DFT results

Compound & Space group & System & Theory & Remark & Surface energy σ [J/m2] \\
\hline
Al$_{2}$CTe & R3m & (11$\bar{2}$0)-oriented surface, 7.3 Å film & DFT-LDA & doubtful: it includes the strain energy of another functional's geometry & 0.67 \\
O3-NaScO$_{2}$ & - & (11$\bar{2}$0)-oriented surface, 9.4 Å film & RPBE & doubtful: it includes the strain energy of another functional's geometry & 1.33 \\